First-principles data

When Ag diffusion in bulk hcp Ru is calculated with PBEsol (remark: the same calculation in r2SCAN missed its lab check), the activation energy including any defect formation is 5.11 eV.

We ran r2SCAN on intergranular diffusion of Ru along the Σ5 (310)[001] symmetrical tilt boundary in fcc Rh (remark: this method missed its lab check) and found that its activation energy including any defect formation (along [001]) is 1.49 eV.

We ran RPBE on B diffusion along the Σ3 (112)[1-10] symmetric tilt grain boundary in fcc Ir (remark: the same calculation in r2SCAN missed its lab check) and found that its activation energy including any defect formation (along [1-10]) is 1.02 eV, its activation energy including any defect formation (along [11-1]) is 3.35 eV, its activation energy in the easiest direction minus the bulk's is -1.24 eV and its activation energy in the easiest direction minus the bulk's, plus the segregation energy is -2.69 eV.